First-principles data

rutile magnesium fluoride / DFT-HSE06 / theoretical smallest direct gap 9.54 eV; vs lab value: band gap = 12.0 eV
Pt3InAs5 in P21/c / r2SCAN+rVV10 / ΔH_f -0.50 eV/atom
Ni2InRuO6 in R3 / r2SCAN+U / modulus of rigidity (G) 79 GPa / E 208 GPa
YScB2O6 in P-1 / DFT-HSE06 / theoretical band gap 6.30 eV
Nb4Cr3Cu3 in P-3m1 / DFT-r2SCAN / atomic volume 14.7 Å³ per atom
ZrBe3 in R-3m / DFT-r2SCAN / mass density 4.14 g/cm^3 / energy above the convex hull of competing phases 54 meV atom⁻¹ / cohesive energy of the solid 4.45 eV/atom / DOS at the Fermi level 0.31 per eV per atom
CrTa7Nb8S8 in P4mm, double counting: fixed, bands: pbesol, kelvin: 600 / PBEsol+DMFT at 600 K with a fixed double counting, paramagnetic / paramagnetic DMFT band gap 0.0 eV / mass enhancement m*/m from DFT+DMFT 1.09 / DMFT Sommerfeld coefficient C_el/T per formula unit 46.2 mJ/(mol K²) / DMFT persistent local moment 0.29 Bohr magnetons / instantaneous local moment from dynamical mean-field theory 1.95 Bohr magnetons
Cs2Ca5ClF11 in Cmmm / DFT-r2SCAN / atomic volume 17.5 Å³ per atom
Ir2WO6 (100) in Pbcn / DFT-r2SCAN (remark: may be polar) / specific surface energy 1.63 J m-2
Ba2BiFeO6 in Fm-3m / r2SCAN+U / mass density 7.47 g/cm^3 / energy above the convex hull of competing phases -25 meV atom⁻¹
In2GaTe4Br in C2 / DFT-HSE06 / theoretical band gap 1.72 eV
Ni12OsTa7Te12 in P2/m / r2SCAN+rVV10 / ΔH_f -0.37 eV/atom
Y4AgGa3 in Amm2 / DFT-r2SCAN / ΔH_f -0.61 eV/atom
Li2GeIrO6 in Pnn2, transition: Néel / r2SCAN fit to orders, Monte Carlo / Néel temperature from energy mapping 173 K
MnCo2Ga4 in R-3m / DFT-r2SCAN / energy lowering from the most stable collinear to a spiral spin structure 0.0 meV per magnetic atom / twist rate of the spin spiral 0 ° per nm / canting angle from collinear alignment of the spin spiral's closest spins that rotate relative to each other 0.00 degrees
Ca7B2 in R-3 / DFT-r2SCAN / atomic volume 35.1 Å³ per atom